Simulation summary

We ran ωB97M-V/SMD//B3LYP-D4 with no outer waters on the uncharged aqueous species [RuO$_2$(C$_3$H$_3$O$_4$)(OH)(H$_2$O)] (trigonal bipyramidal, triplet, ligand bound by 1 carboxyl O, protonated at carboxyl O; ligand, in any protonation state: malonate) and found that its spin population at the Ru center is 0.86.